Calculated properties

Crystal, System, Method, Remark, log10 of the rate constant (s⁻¹) for reaction from the adsorbed state at 300 °C, log10 of the rate constant (s⁻¹) for reaction from the adsorbed state at 400 °C
α-cristobalite SiO₂(101) with a single-silanol density of 4.9 nm⁻², "reaction O-W(NtBu)2(NMe2)* + NH3 → O-W(NtBu)2(NH2)* + HNMe2 (co-reactant's ligand exchange; following O-H* + W(NtBu)2(NMe2)2 → O-W(NtBu)2(NMe2)* + HNMe2; the grafted W is bonded to one O of the surface), in-plane supercell area of 1.63 nm²", transition-state theory on HSE06-D3(BJ)//r²SCAN+rVV10, r2SCAN+rVV10 missed its lab check on barriers; a higher saddle may lie on the way; the products lie above the transition state, 2.8, 4.0